Simulation summary

Q: What does HSE06 on r2SCAN geometries give for an O atom (bonded to 1 In and 2 Ga; 3.00 Å from the defect) at an O vacancy (charge +2; the missing O was bonded to 2 In and 1 Ga; nearest metals Ga at 1.9 Å, In at 2.4 Å, In at 2.6 Å, Ga at 3.5 Å and Ga at 3.5 Å) in amorphous InGaZnO$_4$ generated with a cooling rate of 270 K/ps (remark: such values missed their lab check; a learned potential made the glass)?
A: The ¹⁷O C_Q is 6.53 MHz.